Calculated properties

Formula	Space group	Theory	Remark	net spin moment [μ_B/atom]
LaTe₃	Cmcm, No. 63	r2SCAN+rVV10	-	0.00
2H-MoTe₂	P6₃/mmc, No. 194	r²SCAN	-	0.00
ZnGa2AsP2H3Se	Pm	HSE	-	0.00
Cu₃BeP₂	P-4m2, No. 115	r²SCAN	-	0.00
Rb₂MgGeCl₆	Pmc2₁, No. 26	r2SCAN+rVV10	-	0.00
TbNiSi₃	Cmmm, No. 65	r²SCAN	4f moments left out	0.00
Mo3Al2Si4	C222	r²SCAN	-	0.00
ZnNi(CN)₄	Pccm, No. 49	r²SCAN	-	0.00
LiGa₃O₂F₆	P-3m1, No. 164	r²SCAN	-	0.00
CaTaO₃(OH)	Pc, No. 7	r²SCAN	-	0.00
Li₂Pd	P6/mmm, No. 191	r²SCAN	-	0.00
NaPO₃NH₃	P6₃, No. 173	r²SCAN	-	0.00
VCO₄	C2/m, No. 12	r2SCAN+D4	-	0.00
Li4TiAlB4	R-3m	r²SCAN	-	0.00
Hf₃O₄F₄	Cmmm, No. 65	HSE	-	0.00
Co₂NiP₆	P2₁/c, No. 14	r²SCAN	-	0.00